compound  space group  system  theory  remark  result
Si(100)-2×1 saturated with one NH$_2$ and one H per dimer (NH$_2$ groups aligned on one side of the row)  -  band of the wag of NH2 bonded to Si (mixed with the Si-N stretch of NH2 bonded to Si; the higher in wavenumber of 2 such; one mode per cell) at the reacting site after the step N-H* + MoO2Cl2 → N-MoO2Cl* + HCl, 1.2 nm² cell  PBEsol  not checked against measurements; the product may have lower forms; rough, from few k-points  in-plane infrared intensity I$_x$ + I$_y$ per cell 340 km/mol
MgCp2 adsorbed on Ru(0001), with a quarter layer of O in hcp hollows (2×2)  -  coverage 0.99 per nm², intact  r²SCAN+rVV10  partly dissociated, with a bond stretched by over 18%  Bader charge on the adsorbate (net, positive for electron loss) 0.49 e; change in work function on adsorption (ΔΦ) -1.07 eV
OH-terminated amorphous Al$_2$O$_3$ (7.2 OH nm⁻²)  -  reaction O-H* + Hf(NMe2)4 → O-Hf(NMe2)3* + HNMe2 (Hf(NMe2)4 = tetrakis(dimethylamido)hafnium) at a full inhibitor layer of bis(dimethylamino)dimethylsilane (bound by SiMe2(NMe2)2 + H* → SiC4H12N* + C2H7N; 1.8 per nm²), 1.11 nm² cell, gas at 10 Pa  transition-state theory on optB88-vdW//r²SCAN+rVV10  not checked against measurements; one patch of a glass that a learned potential made; the slab has a lower form; the top may be a constrained point on the way into the layer; with estimated vibrations  activation energy for reaction out of the adsorbed state from the Arrhenius equation at 250 °C 0.31 eV; log10 of the first-order rate constant for reaction of the adsorbed species, in s⁻¹, at 250 °C 5.2; common logarithm of the rate coefficient for the reverse process (per second) at 250 °C 5.3; log10 of the reactive sticking coefficient at 250 °C -6.8
monoclinic hafnium dioxide  -  F atom occupying an O lattice site adjacent to H in an interstitial position, charge -1, spin 1/2, on the O site with 3 Hf at a mean 2.08 Å, about C1 symmetry, nucleus: O with 4 Hf at 2.12 to 2.28 Å, 2.12 Å from the atom with the most spin  HSE06  this charge is never the stable one  ¹⁷O A$_{iso}$ -4.98 MHz; anisotropic part b of the ¹⁷O hyperfine interaction (A∥ = a$_{iso}$ + 2b) -5.77 MHz; C$_Q$(¹⁷O) 0.49 MHz; quadrupole asymmetry parameter 0.73; spin density integrated over the atom's Voronoi cell 0.082 electrons; PAW-sphere s spin population of the atom 0.001 electrons
gaseous tBuCl  -  name: tert-butyl chloride  ωB97M-V//ωB97X-D3(BJ)  not checked against measurements  adiabatic electron affinity (optimised anion fragmented but still loosely held together) 0.29 eV; VDE (fragmented anion, loosely held together) 3.12 eV
a-Si$_3$N$_4$ surface bearing 4.3 NH$_2$ groups and 4.3 NH groups per nm²  -  reaction Ru(dmbd)(CO)3 → RuC9H10O3(NH2)* (in which the surface's Si-N bond parts, with what it took from the surface in brackets; Ru(dmbd)(CO)3 = tricarbonyl(2,3-dimethylbutadiene)ruthenium) at a full inhibitor layer of acetylacetone (enol) (bound by Hacac + NH2* → C5H7O2* + NH3; 3.4 per nm²), less one molecule per cell,, 1.16 nm² cell, gas at 10 Pa  transition-state theory on r²SCAN+rVV10  not checked against measurements; its edge-sharing tetrahedra may be unusually reactive; one patch of a glass that a learned potential made; the slab has a lower form; with estimated vibrations  log10 of the forward prefactor in s⁻¹ at 250 °C, with the adsorbed state as the initial state 11.3; log10 of the first-order rate constant for reaction of the adsorbed species, in s⁻¹, at 250 °C -5.5
BCl adsorbed on Mo(111)  -  -  rev-vdW-DF2  some starts fell apart, so it may be short-lived  smallest bond length between B of the adsorbate and Mo of the surface 2.22 Å; smallest bond length between Cl of the adsorbate and Mo of the surface 2.60 Å; B–Cl bond distance in the adsorbate 1.89 Å
decomposition of surface-bound SiH$_2$Cl to surface-bound SiH$_2$ and chlorine adatom on Cu(111)  -  -  r²SCAN+rVV10//rev-vdW-DF2  not checked against measurements  ΔE$_r$ (each adsorbed species calculated separately) -0.17 eV
amorphous MoO3 with 4.1 OH per nm² (a model of molybdenum's native oxide), carrying the product of Mo(CO)6 → Mo(CO)5* + CO  -  reaction Mo(CO)5* + H2 → Mo(CO)4(H2)* + CO, 1.46 nm² cell  optB88-vdW//r²SCAN+rVV10  not checked against measurements; its electronic state is in doubt; one patch of a glass that a learned potential made; the precursor's own reaction is doubtful  overall energy change of reaction from isolated reactants to isolated products 0.98 eV
gaseous cyclo[C(CCH)CHCHCHCHCH]  -  10 Pa in 100 Pa of N2  unimolecular rate theory on CCSD(T)//PBE0-D3(BJ)  the same calculation in ωB97M-V missed its lab check on main-group rates; faster routes may be missing  upper-limit log10 k$_{tot}$ (k$_{tot}$ in s⁻¹), single-step unimolecular dissociation, all channels, 100 °C -48.7; upper-limit log10 k$_{tot}$ (k$_{tot}$ in s⁻¹), single-step unimolecular dissociation, all channels, 200 °C -34.7; upper-limit log10 k$_{tot}$ (k$_{tot}$ in s⁻¹), single-step unimolecular dissociation, all channels, 300 °C -25.6; upper-limit log10 k$_{tot}$ (k$_{tot}$ in s⁻¹), single-step unimolecular dissociation, all channels, 400 °C -19.1
Lu3Ir  Pnma  r2SCAN structure, axes c < a < b  HSE06  -  ρλ along the a axis at constant λ 34.5 ×10⁻¹⁶ Ω m²; ρ₀λ product along b (constant mean free path approximation) 25.0 ×10⁻¹⁶ Ω m²; ρ₀λ product along c (constant mean free path approximation) 27.5 ×10⁻¹⁶ Ω m²; resistivity times electron mean free path (same λ for all states, from the directional mean of the conductivity) 28.5 ×10⁻¹⁶ Ω m²
Si-terminated C54 TiSi2(011) with a flat, clean surface  -  cut with its top layer 1.04 Å above the next (Si) layer, primitive surface cell, with a the shortest axis and c the longest  LAK + Boltzmann transport  the same calculation in r2SCAN missed its lab check on pure metals  diffuse scattering fraction 1 - p (0 for specular scattering) 0.335; Δρ·d per surface, thick-film limit, averaged over current directions 8.05 μΩ cm nm; resistivity increase due to surface scattering times film thickness, per surface, for thick films carrying current along [100] 4.42 μΩ cm nm; resistivity increase due to surface scattering times film thickness, per surface, for thick films carrying current along [01$\bar{1}$] 11.65 μΩ cm nm; 1 - p, unrelaxed (0 for a specular surface) 0.303; surface-scattering contribution to the resistivity–thickness product per surface, thick-film limit, for fully diffuse scattering (p = 0) 24.04 μΩ cm nm
amorphous In-Ga-Zn-O (In:Ga:Zn = 5:1:3)  -  O atom (neighbours Zn at 1.94 Å (which has 4 O), In at 2.16 Å (6 O), In at 2.17 Å (6 O), In at 2.23 Å (6 O)), defect-free, quenched sample 4, 1 eV broadening, energy scale calibrated to ZnO's measured peak  LAK with a full core hole on r²SCAN geometries  not checked against measurements; a learned potential made the glass  cross section at the 1st of 2 maxima in the O K-edge NEXAFS spectrum 1.19 Mb; O K-edge XANES peak height (absolute cross section, 2nd of 2 peaks) 0.99 Mb
aqueous-phase reaction between CH$_3$C(O)OOH and SiH(GeH$_3$)$_2$(SiH$_3$) forming CH$_3$COOH and Si(OH)(GeH$_3$)$_2$(SiH$_3$)  -  undissociated molecules at 1 mol/L in pure water, no explicit solvent  ωB97M-V/C-PCM//B3LYP-D4  checked against only a few measurements  Gibbs free energy change for the reaction at 25 °C -394.2 kJ mol⁻¹
amorphous SiO$_2$ surface with 4.1 OH groups per nm²  -  band of the symmetric C-H stretch of CH3 bonded to N (2 modes per cell) at the reacting site after the step O-H* + SiMe2(NMe2)2 → O-SiMe(NMe2)2* + CH4, 1.5 nm² cell  rev-vdW-DF2  such values missed their lab check in r2SCAN+rVV10; one small patch, and a learned potential made the glass; the product may have lower forms  harmonic freq. (intensity-weighted avg.) 2898 cm-1
Ir(111) (clean surface)  -  N atom (bonded to 2 C and Ti, and to Ir of the surface; one of 3 alike) of intact adsorbed Ti(NMe2)4, coverage 0.98 per nm²  PBEsol ΔSCF on r²SCAN+rVV10 geometries  its lab check passed, but had no case like this  nitrogen 1s electron binding energy below the Fermi level after calibration against a single experimental peak 398.85 eV
InGaZnO$_4$ (indium gallium zinc oxide)  P2/m, monoclinic  S atom occupying an O lattice site, Ga and Zn ordered in rows, charge 0, on the O site with 1 Ga at 1.94 Å and 3 In at 2.21 to 2.23 Å, atom: Ga with 4 O at 1.91 to 1.93 Å and 1 S at 2.23 Å, 2.2 Å from the defect  r2SCAN  -  ground-state q$_{Bader}$(Ga) 1.83 e; change in Ga Bader charge relative to the perfect crystal -0.10 e
the reaction Co(tmeda)Cl2* + SiH3* → Co(tmeda)Cl* + SiH3Cl* on Si-terminated CoSi2(111)  -  tmeda: tetramethylethylenediamine  harmonic transition-state theory on rev-vdW-DF2  this method missed its lab check on barriers; only an estimate, as no saddle converged  log10 of the forward rate constant in s⁻¹ at 200 °C, per site at unit coverages 10.2; log10 of the forward rate constant in s⁻¹ at 300 °C, per site at unit coverages 10.2; log10 of the forward rate constant in s⁻¹ at 400 °C, per site at unit coverages 10.2; log10 of the reverse rate constant in s⁻¹ at 300 °C, per site at unit coverages 9.8
gaseous Si(NCO)⁻  -  triplet, anion of: (isocyanato)silicon  ωB97M-V//ωB97X-D3(BJ)  the singlet is spin-contaminated, so the true gap is probably about twice this  electronic energy difference (singlet minus triplet) 0.26 eV
zinc on the Ni sublattice at the Σ3 (112)[1$\bar{1}$0] symmetric tilt grain boundary in NiAl with the CsCl structure  -  4.98 solute atoms per nm²  r2SCAN  -  min. Zn-Ni interatomic distance, d$_{min}$ 2.44 Å; min. Zn-Al interatomic distance, d$_{min}$ 2.47 Å; Bader charge of the Zn solute -0.75 e; GB expansion along the plane normal, referenced to the clean GB 0.14 Å
gas-phase dissociation Ti(NMe2)2(OH)⁻ → Ti(NMe2)2 + OH⁻  -  -  ωB97M-V//ωB97X-D3(BJ)  not checked against measurements; a ground state's spin is unsure; spin-contaminated  dissociation energy (T = 0 K) 3.59 eV
F on O's site in amorphous Ga-Zn oxide (Ga:Zn = 1:1)  -  at an O site originally bonded to Ga at 1.89 Å, Zn at 1.94 Å, Zn at 1.97 Å, Zn at 2.05 Å, Fermi level at the conduction band minimum, against ½F2 and ½O2  HSE06 (relaxed in HSE06)  a learned potential made the glass; not checked against measurements; one site in one model; includes a lasting rearrangement of the glass  formation energy in charge state +1 0.17 eV; formation energy in charge state -1 -0.09 eV
HF-induced Si–Si bond scission in the silicon model cluster Si(SiH$_3$)F$_2$–SiH$_3$ in the aqueous phase  -  4 further explicit waters, etchant at 1 mol/L, associative path  ωB97M-V/SMD//B3LYP-D4  this method missed its lab check; the change with temperature is unreliable  Gibbs free energy of activation ΔG‡ at 80 °C for the greatest climb from the reactants or any previously reached minimum 73.4 kJ mol⁻¹; log10 of the per-bond transition state theory rate in s⁻¹ at 80 °C in 1 M etchant 2.0
amorphous InZnO_x (In/Zn = 1/5)  -  O atom (bonded to 4 Zn; 2.95 Å from the defect) at interstitial H (charge +1; as a hydroxyl; nearest metals Zn at 2.3 Å, Zn at 2.4 Å, Zn at 2.4 Å, Zn at 2.5 Å and Zn at 2.9 Å)  HSE06 on r²SCAN geometries  such values missed their lab check; a learned potential made the glass; includes a lasting rearrangement of the glass  nuclear quadrupole coupling constant C_Q of ¹⁷O 2.58 MHz
decomposition of surface-bound CH$_3$N to surface-bound CH$_3$ and nitrogen adatom on Co(0001)  -  -  rev-vdW-DF2  this method missed its lab check  E$_a$ from the adsorbed reactant 1.55 eV
gaseous BMe(OH)  -  name: hydroxo(methyl)boron  binary-encounter-Bethe (BEB) theory on Hartree-Fock orbitals with an ωB97M-V threshold  not checked against measurements  maximum total EI cross section 6.62 Å²; electron energy at the peak of the ionisation cross section 78 eV
gaseous Fe(iPr-amd)⁻  -  quintet, anion of: (N,N'-diisopropylacetamidinato)iron  r²SCAN-D4//ωB97X-D3(BJ)  the triplet is spin-contaminated, so the true gap may differ much  electronic energy difference (triplet minus quintet) 0.65 eV
Y-doped tetragonal (P42/nmc) HfO$_2$ with Y on 6.25% of cation sites and compensating vacancies on 1.56% of O sites  -  clamped to the polar phase's (111) plane at +1% biaxial strain, in its own lowest orientation, one quasi-random Hf30Y2O63 cell  LDA  not checked against measurements; the tetragonal cell is distorted, and is tetragonal only on average  mean electronic dielectric constant 5.11
single Cl_Sc defect 4.8 Å beneath the Sc-terminated ScSi(010) surface  -  axes c < a < b, Cl relaxes off the site  RPBE on rescaled rev-vdW-DF2 geometries  the same calculation in rev-vdW-DF2 missed its lab check on pure metals; metastable, as a structure with a displaced host atom lies over 1 eV lower  E$_f$(Cl_Sc) vs. HCl(g) − 0.5 H$_2$(g) and solid Sc 4.00 eV
otherwise bare Si(001)-(2×1)  -  reaction I* + H* → HI(g) (recombinative desorption) at the two atoms of one dimer (Si-I and Ge-H), 2.36 nm² cell  r²SCAN+rVV10  -  ZPE(separated products) − ZPE(initial state) -0.09 eV
the reaction Al(CH2CHCH2)Cl2* → AlCl2* + CH2CHCH2* on Al/Rh-terminated RhAl(110)  -  -  optB88-vdW//rev-vdW-DF2  the same calculation in rev-vdW-DF2 missed its lab check  E$_a$ from the adsorbed reactant 0.31 eV; saddle-point energy with respect to the gaseous reactant -2.16 eV
bare Rh(111)  -  butanethiol adsorbed, 0.99 nm² cell  r²SCAN+rVV10  r2SCAN+rVV10's magnetism here may be an artefact  adsorption energy for molecular (undissociated) adsorption, negative if favorable -1.96 eV